| crystal | symmetry | system | functional | remark | substitutional energy [eV] |
|---|---|---|---|---|---|
| Mg2YPd | Cmcm, No. 63 | Pd-site Cu (Cu_Pd), 1 out of 6 | PET-MAD-S 1.6 (machine-learned potential) | - | 1.44 |
| LaZnIn | P63mc | Ag substituting for In, 1 in 8 | HSE06 | - | 1.18 |
| β-MoSi2 | P6222, No. 180 | Si-site Au (Au_Si), 1 out of 18 | r²SCAN | doubtful | 2.00 |
| LaVN2 | P31, No. 144 | N-site P (P_N), 1 out of 18 | r2SCAN+rVV10 | - | 1.92 |
| Ga7NP3As3 | Cm, No. 8 | P-site Si (Si_P) (site 2 of 3), 1 out of 9 | r2SCAN+SOC | doubtful: it includes the strain energy of another functional's geometry | 1.92 |
| 6H-BaFeO3 | P63/mmc | Na substituting for Ba (site 2 of 2), 1 in 6 | r²SCAN | - | 4.06 |
| Ba2MgZn3Ga4 | C222, No. 21 | Zn-site Co (Co_Zn) (5-fold site), 1 out of 9 | optPBE-vdW | doubtful: it includes the strain energy of another functional's geometry | 0.69 |
| MgLaPdSi2 | I-4m2, No. 119 | Si-site Sn (Sn_Si), 1 out of 10 | optB88-vdW | doubtful: it includes the strain energy of another functional's geometry | 0.53 |
| ferroelectric LiNbO3 | R3c, No. 161 | Li-site Pt (Pt_Li), 1 out of 14 | PBEsol | - | 6.96 |
| WRh3 | P63/mmc | Cr substituting for Rh, 1 in 18 | HSE06 | - | 1.34 |
| La2Cu2O5 | Pbam | B substituting for Cu, 1 in 8 | r2SCAN+SOC | - | -3.45 |
| h-YInO3 | - | O-site C (C_O) (site 3 of 4), 1 out of 18 | rMS-RPBEl | doubtful: it includes the strain energy of another functional's geometry | 7.99 |
| Sc3PdAl3Si2 | P31m, No. 157 | Si-site Sn (Sn_Si), 1 out of 6 | LDA | - | 0.76 |
| orthorhombic perovskite SrHfO3 | Pnma, No. 62 | Hf-site Ca (Ca_Hf), 1 out of 8 | r2SCAN+rVV10 | - | 8.33 |
| HgZnSe2 | I-42d | In substituting for Zn, 1 in 8 | PET-MAD-S 1.6 (machine-learned potential) | - | 0.25 |
| Ca2YPt9 | C2/m, No. 12 | Ca-site Sr (Sr_Ca), 1 out of 6 | r2SCAN+D3(BJ) | doubtful: it includes the strain energy of another functional's geometry | 0.39 |
| La2PdZnAs2O2 | P-4m2, No. 115 | As-site Sn (Sn_As), 1 out of 8 | HSE06 | - | 0.32 |
| Ga7P3As3Sb | R3m, No. 160 | Ga-site Sn (Sn_Ga) (site 5 of 7), 1 out of 21 | LDA | doubtful: it includes the strain energy of another functional's geometry | 1.41 |
| Ga5Al3N5P3 | P3m1, No. 156 | Ga-site In (In_Ga) (site 4 of 5), 1 out of 15 | vdW-DF3-opt2 | doubtful: it includes the strain energy of another functional's geometry | 1.69 |
| Mg4LaZn8 | C2/m, No. 12 | Mg-site Cd (Cd_Mg), 1 out of 8 | r²SCAN | - | 0.04 |
| WMo3Se5Te3 | Pm | I substituting for Te (site 2 of 3), 1 in 6 | rVV10 | - | 0.64 |
| C15 YbCo2 | - | Co-site Mn (Mn_Co), 1 out of 16 | MACE-MPA-0 (machine-learned potential) | - | 0.38 |
| Ge5Si | P31m, No. 157 | Si-site C (C_Si), 1 out of 6 | r²SCAN | - | 1.94 |
| Ca2Sb2O7 | Fd-3m, No. 227 | Sb-site P (P_Sb), 1 out of 8 | PBEsol | - | -0.72 |